First-principles data

The reaction Ga* + 3 F* + 2 HNMe2(g) → Ga vacancy + GaF(NMe2)2(g) + 2 HF(g) at a top Ga atom (originally bonded to 6 F) on GaF<sub>3</sub>(01-12) (6-fold coordinated site) (2.01 nm² supercell) was studied in r2SCAN+rVV10 (remark: this method missed its lab check on which materials etch), where its overall ΔE per removed atom equals 5.44 eV.

Within rev-vdW-DF2, the HCl adsorbate on the CoAl(110) slab with mixed Al–Co termination and a pre-existing Cl adlayer of 7.7 atoms/nm² (supercell area of 0.91 nm²) is found to have a Cl–H bond length in the adsorbate of 1.30 angstrom.

A nitrogen–silicon defect pair (N<sub>Ge</sub>–Si<sub>Ge</sub>) in α-Ge (global-minimum configuration found for each charge state) was studied in r²SCAN (remark: one charge would lose its carrier to a band), where its trap level E<sub>t</sub> − E<sub>v</sub> (+/0) equals -0.16 eV, its pressure dependence of the (+1/0) level above E<sub>V</sub>, d(E<sub>T</sub> − E<sub>V</sub>)/dP equals 35 meV/GPa and its pressure coefficient of the (+1/0) transition level relative to the conduction band, as depth below the CBM equals 12 meV/GPa.

The O atom (of those within 4 Å) whose 1s level changes most at an O vacancy (charge 0) in InGaZnO<sub>4</sub> in a low-density amorphous state at 5.24 g/cm³ was studied in LAK with a full core hole on r2SCAN geometries (remark: such values missed their lab check; a learned potential made the glass; some sites aren't minima in HSE06; some sites include a lasting rearrangement of the glass), where its site-averaged oxygen K-edge X-ray absorption centroid shift (5 sites bonded to 1 indium and 2 gallium atoms, each referenced to the same atom without the defect) equals 0.20 eV and its mean change in the first moment of the O K-edge absorption spectrum of each atom on introducing the defect, over the 8 O atoms bonded to 1 In, 1 Ga and 1 Zn equals 0.02 eV.